Simulation summary

complexation reaction [ZnBr(H₂O)₅]⁺ + Br⁻ → [ZnBr₂(H₂O)₂] + 3 H₂O in water
functional: ωB97M-V/C-PCM//B3LYP-D4 with no outer waters
remark: the same calculation in ωB97M-V/SMD missed its lab check
log10 of the binding constant at 25 °C: 5.0